First-principles data

formula & space group & case & method & remark & result & expt. \\
\hline
zirconium trisulfide (ZrS$_3$) & P2$_1$/m & - & GFN1-xTB (tight binding) & doubtful: it relaxed to a cell whose proportions differ from the given one's by over 8% & mean electron effective mass 0.88 m_e & - \\
WSn2S4Se2 & P3m1 & - & rev-vdW-DF2 & - & formation energy -0.30 eV/atom & - \\
AuFe$_2$Nb$_3$ & P4/mmm & - & PBEsol & - & density 10.94 g/cm³; mean distance to the nearest neighbour 2.640 Å; lattice constant a 2.888 Å; lattice constant c 10.69 Å; mean distance from the Nb site to its first shell of neighbours 2.788 Å & - \\
Ni$_3$Pt$_3$Zn$_2$ & Pmmm & - & HSE06 & - & calculated band gap 0.00 eV & - \\
Ca2LaPt2PdGa3 & Amm2 & - & optPBE-vdW & doubtful: it relaxed to a cell whose proportions differ from the given one's by over 8% & volume 21.2 Å³/atom & - \\
Fe$_2$Te$_3$Tl & Cmcm & 90-degree spiral spin configuration & PBEsol & - & calculated band gap 0.00 eV & - \\
Ca$_2$CrO$_4$ & I4/mmm & +4.5% [110]/[001] shear strain & PBEsol & - & net magnetic moment 0.26 μB/atom & - \\
Ag$_2$SSiTe$_3$Zn & P1 & - & PBEsol+D3 & doubtful: it includes the strain energy of another functional's geometry & formation energy -0.20 eV/atom & - \\
Ge$_4$Mn$_2$Sc & I4/mmm & - & MACE-MPA-0 (machine-learned potential) & doubtful: the cell is unstable against strain in DFT & elastic constant C44 2.34 GPa; Poisson's ratio (Hill average) 0.403 & - \\
Ba2Ag2HfSe4S & Cm & - & TASK & - & hole mass (harmonic mean over directions) 0.450 m_e & - \\
C15 NbCr2 & Fd-3m & +2% uniaxial strain along [110] & r2SCAN & - & density 7.936 g/cm³; mean distance to the nearest neighbour 2.565 Å; shortest distance from Cr to its first shell of neighbours 2.432 Å; longest distance from Cr to its first shell of neighbours 2.487 Å; mean transverse strain -0.758 % & unstrained NbCr2 (Fd-3m): density 7.76 g/cm³ \\
GST124 (GeSb$_2$Te$_4$) & - & 2D sheet, uniaxial strain of -1% parallel to the shortest primitive vector & PBEsol & - & hole mass (harmonic mean over directions) 0.227 m_e; energy relative to the unstrained cell 0.720 meV/atom; uniaxial stress, positive in tension -0.925 N/m & - \\
C4H16B5NO11 & P1 & -0.75% biaxial strain in the (001) plane & HSE06+D3 & - & calculated band gap 7.23 eV & - \\
BiSY$_2$ & Fd-3m & - & PET-OMat-S (machine-learned potential) & - & lowest optical phonon at the zone centre (negative if imaginary) 38.14 cm⁻¹ & - \\
LuO$_4$Sb & I4$_1$/a & - & HSE06 & - & density 8.230 g/cm³; mean distance to the nearest neighbour 1.955 Å; lattice constant a 5.151 Å; lattice constant c 10.97 Å; mean distance from the Sb site to its 4 nearest neighbours 1.890 Å & - \\
CuMnSi & Cm & - & PBEsol & doubtful & net magnetic moment 0.55 μB/atom & - \\
C$_3$PZr$_4$ & R-3m & - & PET-OMat-S (machine-learned potential) & - & elastic constant C44 147.1 GPa; Poisson's ratio (Hill average) 0.217; longitudinal speed of sound in a polycrystal 7.605 km/s; transverse speed of sound in a polycrystal 4.569 km/s; elastic Debye temperature 619.0 K & - \\
LiH$_4$PCO$_3$ & P2$_1$/c & - & rVV10 & doubtful & hole mass (harmonic mean over directions) 4.150 m_e & - \\
AlNiTcTi & F-43m & in the TiTcPtAl lattice & r2SCAN & - & net magnetic moment 0.00 μB/atom & - \\
O$_6$RuTi$_2$ & P312 & - & SevenNet-l3i5 (machine-learned potential) & - & formation energy -2.24 eV/atom & - \\
AlPd$_2$Pt$_2$ & I4/mmm & - & SCAN+rVV10 & - & volume 14.3 Å³/atom & - \\
CH$_3$N$_3$O$_2$S & P-1 & - & HSE06+D3(BJ) & - & calculated band gap 5.78 eV & - \\
Rb2Sb2TeSe3 & P1 & - & HSE06 & - & volume 39.8 Å³/atom & - \\
CoPtY$_2$ & P4/mmm & in the Y$_2$CoNi lattice & r2SCAN & - & elastic constant C12 80.85 GPa; elastic constant C13 77.52 GPa; elastic constant C33 194.5 GPa; elastic constant C44 52.56 GPa; largest spin moment on one atom 1.410 μB; Poisson's ratio (Hill average) 0.296 & - \\
Nb4Mo & I4/m & - & PET-OMat-S (machine-learned potential) & without LO-TO splitting & highest zone-center phonon frequency 212 cm-1 & - \\
NbPt2Se4Te2 & Cm & -0.5% uniaxial strain along [010] & r2SCAN+rVV10 & - & longest distance from Se to its first shell of neighbours 2.663 Å; mean transverse strain 0.224 % & - \\
ScAgCuAl & F-43m & - & r2SCAN & - & volume 16.2 Å³/atom & - \\
Cu2NiO2 & C2/c & spins parallel & PBEsol+SOC & - & net magnetic moment 0.40 μB/atom & - \\
CaS$_2$Sn & P4/nmm & relaxed from the Pmn2_1 phase & vdW-DF-cx & - & formation energy -1.52 eV/atom & - \\
BiCd$_2$O$_6$Sb & R-3 & - & PBEsol & - & volume 14.3 Å³/atom & - \\
As$_3$In$_7$P$_4$ & R3m & ordered R3m structure with 29% unlike-atom pairs & MS0 & - & formation energy -0.25 eV/atom & - \\
Ca$_3$Cd$_2$Cu$_2$P$_4$ & P-3m1 & in the Ca$_3$Cu$_2$Zn$_2$P$_4$ lattice & PET-OMAD-S (machine-learned potential) & - & elastic constant C44 51.47 GPa; Poisson's ratio (Hill average) 0.267; longitudinal speed of sound in a polycrystal 5.706 km/s; transverse speed of sound in a polycrystal 3.217 km/s; elastic Debye temperature 405.7 K & - \\